Computed values

## Ag3BiCl7 (Cm)
r²SCAN+rVV10 results
ΔEf: -0.81 eV per atom

## U3Ni5Al19 (Cmcm)
r2SCAN results
ΔEf: -0.43 eV per atom

## PdAl4Ge (I41/amd)
r2SCAN results
ΔEf: -0.33 eV per atom

## Mg2ZnIn (I4/mmm)
r2SCAN results
ΔEf: -0.07 eV per atom

## KHgAsCl6 (P312)
r²SCAN+rVV10 results
ΔEf: -1.14 eV per atom

## C7H10AgClN2O4 (P-1)
r²SCAN+rVV10 results
ΔEf: -0.13 eV per atom

## ScRhB4 (Cmmm)
r2SCAN results
ΔEf: -0.66 eV per atom

## Li3NpO4 (I4/mmm)
r2SCAN results
ΔEf: -2.71 eV per atom

## ZrOsP (Pnma)
r2SCAN results
ΔEf: -1.03 eV per atom

## BaSr2TcO6 (Pc)
r2SCAN results
ΔEf: -2.57 eV per atom

## PdCu7 (Fm-3m)
r2SCAN results
ΔEf: -0.04 eV per atom

## TiPd9Sb2 (P4/mmm)
r2SCAN results
ΔEf: -0.46 eV per atom

## VMoCo6 (P4/mmm)
r2SCAN results
ΔEf: 0.08 eV per atom

## Mg3Rh3CuZn2 (P-62m)
r2SCAN results
ΔEf: -0.34 eV per atom

## Pd5AlGe (P4/mmm)
r2SCAN results
ΔEf: -0.59 eV per atom

## AlTaCl8 (Cmcm)
r²SCAN+rVV10 results
ΔEf: -1.71 eV per atom

## Rb2TiBr4F2 (I4/mmm)
r²SCAN+rVV10 results
ΔEf: -2.30 eV per atom

## Sc5Mn (C2/m)
r2SCAN results
ΔEf: 0.02 eV per atom

## CaRh2Ga2B (P4/mmm)
r2SCAN results
ΔEf: -0.64 eV per atom

## Yb2NiRuO6 (C2/m)
r²SCAN+U results
ΔEf: -2.35 eV per atom

## MgRh2O4 (Pnma)
r2SCAN results
ΔEf: -1.44 eV per atom

## Y2MgZn (P4/mmm)
r2SCAN results
ΔEf: -0.24 eV per atom

## Hf5Co2In4 (Pbam)
r2SCAN results
ΔEf: -0.34 eV per atom

## Mg6PdZn5 (P2/m)
r2SCAN results
ΔEf: -0.20 eV per atom